Simulation summary

## (0001)-oriented 4H-SiC with a single OH attached to every outermost silicon atom, Al atom (bonded to O and 2 C, and to O of the surface) of intact adsorbed AlMe2(OiPr), at a coverage of 1.02/nm²
r²SCAN ΔSCF on r²SCAN+rVV10 geometries results
remark: not checked against measurements; an idealized termination
ΔE_b(Al 2p3/2) relative to the Al site with bonds to O and 2 C in an isolated Me2Al(OiPr) molecule: -1.52 eV
initial-state part of the Al 2p3/2 shift (relative to Al bonded to O and 2 C in gaseous AlMe2(OiPr)): -0.32 eV
final-state shift ΔE_f of the Al 2p3/2 level relative to Al bonded to O and 2 C in gaseous Me2Al(O-i-Pr): -1.20 eV

## CoAl (space group Pm-3m), biaxial tension, ε_xx = ε_yy, σ_zz = 0, z ⊥ (110)
r2SCAN meta-GGA results
remark: not checked against measurements; run without spin, though a magnetic state lies lower at the highest stress
first-peak true stress of the perfect crystal in biaxial tension: 27.0 GPa
biaxial engineering strain at peak stress: 13.1 %
ideal biaxial strength normalised to the biaxial modulus (σ_max/M): 0.060

## the reaction Co(CO)4* → Co(CO)3* + CO* on Si-terminated CoSi2(111) precovered with 5.4 CH3 per nm², 1.12 nm² cell
harmonic transition-state theory on rev-vdW-DF2 results
remark: this method missed its lab check on clean surfaces' barriers; the surface itself rearranges; any barrier to entering the layer is left out; only an estimate, as no saddle converged; may be too fast, as any rise to the separated fragments isn't counted
base-10 logarithm of the reaction probability per incident gas molecule at 300 °C, if not blocked by the layer: 0.0

## gaseous RuBrCl3
ωB97X-D3(BJ) results
remark: a ground state's spin is unsure
permanent electric dipole moment (μ): 0.18 D

## initially bare Cu(111), then modified (added H: 18.2 per nm²), recoil ejection of Cu from the surface, kick along the outward normal to the Cu atom, which has 9 Cu-Cu and 3 Cu-H bonds to the surface and lies 0.85 Å below the highest atom, 0.66 nm² cell at 0 K
r²SCAN molecular dynamics results
remark: this method missed its lab check on differences between elements' cohesive energies; it probably has to squeeze past another atom
critical recoil energy: 5.60 eV
recoil threshold in units of the frozen-atom removal energy: 1.05

## the gas-phase ligand exchange Pt(CH3)3Cp + Al(CH3)3 → Pt(CH3)4 + Al(CH3)2Cp
PW6B95-D3(BJ)//ωB97X-D3(BJ) results
remark: not checked against measurements
H(products) − H(reactants) at 298 K: 118.9 kJ/mol

## Y2O3 (space group Ia-3), bixbyite-type, [110] tensile loading, all other stress components relaxed
DFT (PBEsol) results
true stress in tension at 15% strain: 18.3 GPa
true stress in tension at 17.5% strain: 18.6 GPa
true stress in tension at 18.8% strain: 18.4 GPa
true stress in tension at 20% strain: 17.9 GPa

## clean anatase TiO2(101) surface, surface Ti atom (bonded to 5 O, and to Cl of the adsorbate; 0.8 Å below the adsorbate-free surface's top heavy atom; one of 2 alike) beside intact adsorbed MoOCl4, at a coverage of 0.86/nm²
r²SCAN on r²SCAN+rVV10 geometries results
remark: partly dissociated, with a bond stretched by over 18%; at best metastable, as a reacted form is lower
Q_Bader of Ti (ground state): 2.28 e
Bader atomic charge q(Ti) in the core-hole final state, hole charge counted: 2.07 e
difference between the highest and lowest initial-state Ti 2p3/2 shifts of like atoms: 0.13 eV